DFT results

In₂Au [P-3m1] | GGA-PBE | enthalpy of formation -0.16 eV atom⁻¹ [observed: In2Au (Fm-3m): formation enthalpy = -18 kcal/mol (298.15 K)]
FeNi3Be4 [Im-3m] | r²SCAN (remark: the magnetic order is undecided) | largest local moment 1.58 μ_B | spontaneous magnetization 0.00 T | abs(P(EF)) 0.0 % | ferromagnetic stabilization energy relative to the lowest competing magnetic order -4 meV per magnetic atom
InYTe₂ [R3m] | r2SCAN+rVV10 | ρ 5.66 g/cc | ΔE vs. competing phases 42 meV/atom | cohesive energy per atom 4.12 eV atom⁻¹
CuO [P4₂/mmc] | r2SCAN+rVV10 | largest local moment 0.58 μ_B | spontaneous magnetization 0.00 T | ferromagnetic stabilization energy relative to the lowest competing magnetic order -39 meV per magnetic atom [observed: CuO (C2/c): ordered moment = 0.6 μB (for Cu, approximate)]
Fe₄Mn₆Hf₅ [I4₁/a] | r²SCAN | ρ 10.53 g/cc | ΔE vs. competing phases 54 meV/atom | cohesive energy per atom 4.82 eV atom⁻¹ | electronic density of states at the Fermi level N(EF) 0.70 per eV per atom
AlSrBO₄ [Cc] | HSE | computed min. direct gap 6.15 eV | ρ 3.83 g/cc
Fe₅CoLi₃F₁₈ [P321] | r2SCAN+U | ΔE vs. competing phases 34 meV/atom
Ba3SnN [P4/mmm] | GGA-PBE | largest local moment 0.26 μ_B | spontaneous magnetization 0.03 T | abs(P(EF)) 28 % | ferromagnetic stabilization energy relative to the lowest competing magnetic order 0.0 meV per magnetic atom
TlKCs₂Cl₆ [Fm-3m] | HSEsol | computed band gap 3.82 eV
Os₃CeB₂ [P6/mmm], compare: mixture | PBE against the same mixture | ΔE_PBE vs. competing-phase mixture 28 meV/atom
Ca₇Sb₃ON [Cmmm] | r2SCAN+rVV10 | magnetic moment per atom 0.00 Bohr magnetons per atom
CdYLiTe₃ [R3m] | HSE | computed min. direct gap 2.27 eV
SrAgTeF [P4/nmm] | r2SCANh | computed min. direct gap 2.39 eV | ρ 6.26 g/cc | ΔE vs. competing phases -21 meV/atom
Ni₄Sc₃Ge₄ [Immm] | r²SCAN | enthalpy of formation -0.76 eV atom⁻¹
TlCs₃Cl₆ [F-43m] | r²SCAN | enthalpy of formation -1.75 eV atom⁻¹
Cs₃As₂Cl₉ [R3m] | HSE | computed band gap 3.68 eV
Ti₂PoO₆ [P-31m] | r2SCAN+rVV10 | magnetic moment per atom 0.00 Bohr magnetons per atom
AlTl₃Te₃ [P-1] | r²SCAN | atomic volume 35.3 Å³/atom
Tc₂MnBaO₆ [Pmc2₁] | r2SCAN+U | largest local moment 4.32 μ_B | spontaneous magnetization 0.00 T
Bi₂Pt₂Mg [I4/mmm] | r²SCAN | incompressibility 61 GPa
CsCr5Se8 [C2/m] | r²SCAN | atomic volume 22.7 Å³/atom
ScTm₃S₆ [R-3] | r²SCAN | ρ 5.12 g/cc
CaKSb [Pnma], spin-paired calculation | r²SCAN | atomic volume 36.1 Å³/atom
Fe₃Na₂O₅ [P1] | r2SCAN+U | ρ 4.67 g/cc | ΔE vs. competing phases 16 meV/atom